First-principles data

| formula | symmetry | functional | remark | result |
|---|---|---|---|---|
| Cs3Sr2NpSe6 | C2/m | r²SCAN+rVV10 | - | electron effective mass 3.90 m₀ |
| Li2AgVSe4 | I-4 | r²SCAN | - | conduction-band density-of-states effective mass 1.1 m₀; effective conduction band density of states (300 K) 2.8e+19 cm⁻³; energy offset of the second conduction band from the first 0.32 eV; effective mass of a hole (m*_h) 1.6 m₀; hole DOS mass m_dh 3.1 m₀; hole effective density of states (Nv) at 300 K 1.4e+20 cm⁻³ |
| Au4Cu5Rh | P4/mmm, no. 123 | r²SCAN | - | Fermi-level DOS projected onto Rh 4d orbitals (per eV per Rh atom) 1.80; Fermi-level DOS projected onto Cu 3d orbitals (per eV per Cu atom) 0.17; Fermi-level DOS projected onto Au 5d orbitals (per eV per Au atom) 0.090 |
| Zn2Cu3Ca | P6/mmm, no. 191 | r²SCAN | - | L* value 88; CIELAB a* 3; colour coordinate b* 12; CIELAB chroma C* 12 |
| InPdCa | P-62m, no. 189 | r²SCAN | - | In quadrupolar coupling constant C_Q (absolute value) 37.7 MHz; highest zero-field quadrupole resonance frequency of the In nuclei 6.26 MHz |
| V2CoSi | Ama2 | r²SCAN | metallic, and in good metals electrons carry most of the heat | B/G ratio 2.00; longitudinal wave speed c_L 7.31 km s⁻¹; shear wave velocity 4.00 km s⁻¹; Debye sound velocity v_D 4.46 km s⁻¹; T_Debye 582 K; minimal lattice thermal conductivity (k_min) 1.6 W/(m K) |
| MnPb2BaBr8 | P2/m, no. 10 | r²SCAN+U+rVV10 | - | calculated energy band gap 3.27 eV |
| Ge3TeSe2 | Cmc21 | HSE | - | calculated energy band gap 0.72 eV |